First-principles data

Q: What does r2SCAN give for an In atom (bonded to 6 O; 2.78 Å from the defect) at interstitial H (charge -1; as a hydroxyl; nearest metals In at 2.5 Å, Ga at 2.6 Å, In at 2.8 Å, In at 2.8 Å and Zn at 2.9 Å) in amorphous InGaZnO4 of low density (5.53 g/cm³) (remark: such values missed their lab check, which had only other elements; a learned potential made the glass; it may ionize in a larger cell; metals trap two of the electrons, and in HSE06 such forms are almost never as stable as charge +1)?
A: The ¹¹⁵In quadrupolar coupling constant C_Q is 273 MHz and the EFG tensor asymmetry is 0.89.

Q: What does LAK on r²SCAN geometries give for an In atom (bonded to 6 O at 2.13 to 2.32 Å) in amorphous indium zinc oxide with an atomic In:Zn ratio of 1:3 (defect-free quenched configuration #2) (remark: such values missed their lab check, which had only other elements; a learned potential made the glass)?
A: The ¹¹⁵In quadrupolar coupling constant C_Q is 125 MHz.

Q: What does LAK on r²SCAN geometries give for an In atom (bonded to 5 O; to 4 O without the defect; 2.53 Å from the defect) at interstitial H (charge -1; as a hydroxyl; nearest metals In at 2.5 Å, In at 2.7 Å, Zn at 2.7 Å, In at 2.8 Å and Ga at 3.0 Å) in amorphous oxide with a metal composition of In:Ga:Zn = 2:1:1 (remark: such values missed their lab check, which had only other elements; a learned potential made the glass; metals trap two of the electrons, and in HSE06 such forms are almost never as stable as charge +1; includes a lasting rearrangement of the glass)?
A: The ¹¹⁵In quadrupolar coupling constant C_Q is 138 MHz.

Task: estimate the LAK on r²SCAN geometries result for an In atom (bonded to 6 O; 3.58 Å from the defect) at interstitial H (charge -1; as H on metal; nearest metals In at 1.9 Å, In at 2.0 Å, In at 2.8 Å, In at 2.8 Å and In at 3.3 Å) in amorphous-phase In2O3 (remark: such values missed their lab check, which had only other elements; a learned potential made the glass; usually not the lowest form at this charge).
Answer: ¹¹⁵In quadrupolar coupling constant C_Q 244 MHz

Task: estimate the LAK on r²SCAN geometries result for an In atom (bonded to 5 O; 3.98 Å from the defect) at interstitial H (charge +1; as a hydroxyl; nearest metals Ga at 2.7 Å, In at 2.8 Å, In at 2.8 Å, In at 2.8 Å and Zn at 2.9 Å) in amorphous In-Ga-Zn oxide (In:Ga:Zn = 3:1:2) (remark: such values missed their lab check, which had only other elements; a learned potential made the glass; includes a lasting rearrangement of the glass).
Answer: ¹¹⁵In quadrupolar coupling constant C_Q -179 MHz

Q: What does LAK on r²SCAN geometries give for an In atom (bonded to 5 O; to 4 O without the defect; 3.89 Å from the defect) at an O vacancy holding two H (charge +2; as one H on metal and a hydroxyl; the missing O was bonded to 4 In; nearest metals In at 2.1 Å, In at 2.2 Å, In at 2.3 Å, In at 2.7 Å and In at 3.6 Å) in amorphous In-Ga-Zn oxide (In:Ga:Zn = 4:1:1) (remark: such values missed their lab check, which had only other elements; a learned potential made the glass; includes a lasting rearrangement of the glass)?
A: The ¹¹⁵In quadrupolar coupling constant C_Q is 137 MHz.

Q: What does LAK on r²SCAN geometries give for an In atom (bonded to 6 O; 3.54 Å from the defect) at an O vacancy holding two H (charge 0; as two H on metals; the missing O was bonded to 4 In and 1 Zn; nearest metals Zn at 1.7 Å, In at 2.4 Å, In at 2.6 Å, In at 2.7 Å and In at 2.7 Å) in amorphous indium zinc oxide with an atomic In:Zn ratio of 5:1 (remark: such values missed their lab check, which had only other elements; a learned potential made the glass)?
A: The ¹¹⁵In quadrupolar coupling constant C_Q is -213 MHz.